Calculated properties

| Crystal | System | Functional | Remark | out-of-plane IR intensity per cell [km/mol] |
|---|---|---|---|---|
| (101) surface of α-cristobalite SiO₂ with 4.9 Q³ silanols/nm² | band of the rock of CH3 bonded to C (mixed with the skeletal bend at N bonded to two C and Hf; Hf-N stretch of N bonded to two C and Hf; the 6th highest in wavenumber of 7 such; one mode per cell) at the reacting site after the step O-H* + Hf(NEt2)4 → O-Hf(NEt2)3* + HNEt2, cell area 1.6 nm² | r2SCAN+rVV10 | not checked against measurements; the product may have lower forms | 1.3 |